crystal; system; theory; remark; atomic s spin population ρs in the PAW sphere [electrons]; p contribution to the atom's net spin in its projector augmented-wave (PAW) sphere [electrons]
amorphous Ga-Zn oxide (Ga:Zn = 2:1); "O atom (neighbours Ga at 1.85 Å (which has 4 O), Ga at 1.85 Å (4 O), Ga at 1.95 Å (4 O); 2.75 Å from the defect) at an O vacancy (charge +1; the missing O was bonded to 3 Ga; nearest metals Ga at 1.8 Å, Ga at 1.9 Å, Ga at 2.7 Å, Ga at 3.4 Å and Zn at 3.4 Å)"; LAK on r2SCAN geometries; "a learned potential made the glass; this form is never the stable one in HSE06"; 0.008; 0.042